Calculated properties

H at an O vacancy near the interface of SiO₂ with Si-strained Si₀.₇₅Ge₀.₂₅(110), a-SiO₂ side of interface 1, d = 0.3 Å
functional: hybrid DFT (HSE06)
remark: one site in one model; not checked against measurements
Eb(H) at constant q = 0 (vs. free H atom, Eb > 0 means bound): 1.45 eV
hydrogen binding energy referenced to the free atom (Fermi energy at the Si₀.₇₅Ge₀.₂₅ valence-band maximum, positive if favourable): 1.86 eV
H binding energy Eb (free-atom reference, positive if bound, EF at Si₀.₇₅Ge₀.₂₅ midgap): 1.45 eV
hydrogen binding energy referenced to the isolated atom in the n-type limit (Fermi energy at the CBM of Si₀.₇₅Ge₀.₂₅, positive if favorable): 1.56 eV

HO₂⁻ oxidation of the Si–H bond in SiH₂(NH₂)-H in water (cluster model of H-rich nitride or polysilazane), stepwise oxidation mechanism, 3 additional explicit waters, etchant concentration 1 mol/L
functional: PBE0-D3(BJ)/SMD//B3LYP-D4
remark: this method missed its lab check; probably overstates the barrier, as another protonated group would leave first
overall free-energy barrier ΔG‡ (25 °C, largest climb from the reactants or any earlier minimum): 62.3 kJ mol⁻¹
base-10 logarithm of the per-bond Eyring rate in s⁻¹ at 25 °C and an etchant concentration of 1 mol L⁻¹: 1.9

am-In₂O₃, In atom (neighbours O at 2.00, 2.05, 2.07 and 2.19 Å; nearest metal In at 3.13 Å; 2.56 Å from the defect) at an O vacancy (charge +2; the missing O was bonded to 4 In; nearest metals In at 2.2 Å, In at 2.6 Å, In at 2.7 Å, In at 2.8 Å and In at 3.6 Å)
functional: DFT (r2SCAN)
remark: not checked against measurements; a learned potential made the glass; includes a lasting rearrangement of the glass; without the cell's charged background, about 0.2 eV higher per unit of positive charge; with the core hole its sign may differ
initial-state contribution to the In 1s binding energy shift from the average over In atoms in the defect-free film: 0.36 eV
initial-state ΔBE(In 1s) vs. the same atom without the defect: 0.42 eV

aqueous cleavage of the Si-N bond of Si(OPO(OH)2)(OH)2-NHSiH3 (a cluster model of nitride in phosphoric acid) by OH⁻ with N(CH3)4⁺, associative reaction path, 1 M etchant as a preformed complex, 3 added explicit waters
functional: ωB97M-V/C-PCM//B3LYP-D4
remark: this method missed its lab check; the change with temperature is unreliable; ωB97M-V's Si-N barriers are far below those from measured etch rates
decadic logarithm of the Eyring–Polanyi rate per bond in s⁻¹ at 80 °C with the pre-formed etchant complex at 1 mol dm⁻³: 0.9

ZrI₄* + AlI₃* → AlI₄* + ZrI₃* over Al-terminated ZrAl₃(110) in the D0_23 structure
functional: harmonic transition-state theory on r2SCAN+rVV10//rev-vdW-DF2
remark: the same calculation in rev-vdW-DF2 missed its lab check on barriers; the path's real top is probably higher; only an estimate, as no saddle converged; further bonds break past the saddle
log10 of the forward rate constant in s⁻¹ at 200 °C, per site at unit coverages: -1.8
log10 of the forward rate constant in s⁻¹ at 300 °C, per site at unit coverages: 1.0
log10 of the forward rate constant in s⁻¹ at 400 °C, per site at unit coverages: 2.9
log10 of the reverse rate constant in s⁻¹ at 300 °C, per site at unit coverages: 13.1

uncovered Au(100) substrate, recoil ejection of Au from the surface, kick along the outward normal to the outermost Au, 8 Au-Au bonds to the surface, 1.35 nm² cell at 0 K
functional: r2SCAN+rVV10 on r2SCAN geometries
remark: the same calculation in r2SCAN missed its lab check on differences between elements' cohesive energies
ΔE for removal of neutral Au to infinity (all atoms frozen): 4.35 eV

c-Si, Au_Si–S_Si center, energetically preferred configuration in each charge state
functional: DD-r2SCAN
relaxation volume of the defect with charge -1, electron chemical potential at the VBM: 2.0 Å^3
relaxation volume at charge -1, Fermi level at the bottom of the conduction band: 4.7 Å^3
change in formation energy per unit tensile biaxial strain in the (001) plane for charge state -1 with the Fermi level at the valence band maximum: -16 meV/%
lowest slope of formation energy vs. tensile strain among defect orientations, uniaxial stress along [110], charge -1, Fermi level at the valence band maximum: -11 meV/%
max. dE_f/dε over orientations (uniaxial stress ∥ [110], tensile ε > 0, q = -1, EF = E_VBM): -4 meV/%

diamond-cubic Ge [Fd-3m, #227], Bi_Ge–C_Ge center, at the measured lattice, charge 0, spin 1/2, about C3v symmetry, nucleus: Ge with 4 Ge at 2.45 Å, 10.5 Å from the atom with the most spin, mean of 3 alike
functional: hybrid DFT (HSE06)
remark: the isotropic part lacks core polarization
⁷³Ge isotropic HF parameter a: -6.51 MHz
⁷³Ge axial hyperfine parameter b (defined by A∥ = a + 2b): -0.26 MHz

reaction HCl* → Cl* + H* on Si-terminated TaSi₂(10-12) precovered with 5.2 Cl per nm², slab area 1.53 × 10⁻¹⁴ cm² per cell
functional: harmonic transition-state theory on r2SCAN+rVV10//rev-vdW-DF2
remark: the same calculation in rev-vdW-DF2 missed its lab check on clean surfaces' barriers; any barrier to entering the layer is left out
decadic logarithm of the reactive sticking coefficient at 300 °C in the absence of blocking by the layer: -1.5

Ga diffusion along the Σ7 (21-30)[0001] symmetric tilt grain boundary in hcp Ru
functional: RPBE
remark: the same calculation in r2SCAN missed its lab check
E(substitutional Ga) − E(most stable Ga state there): 0.00 eV
energy of the Ga–vacancy pair on the Ru lattice sites above the Ga ground-state configuration there: 0.77 eV
relative stability of the Ga interstitial/interstitialcy (energy above the lowest-energy Ga state there): 1.31 eV

InAlP2 [P-4m2], Rh on In's site
functional: G₀W₀@r2SCAN + r2SCAN relaxation energies
remark: less sure for a partly filled d or f shell; a doubtful quasiparticle; not converged with the cell's size; not checked against measurements
ε(+/0) − Ev: 0.81 eV

gas-phase dissociation PdCl2(tmeda)⁺ → PdCl(tmeda) + Cl⁺, tmeda: tetramethylethylenediamine
functional: ωB97M-V//ωB97X-D3(BJ)
remark: not checked against measurements
D(0 K): 8.10 eV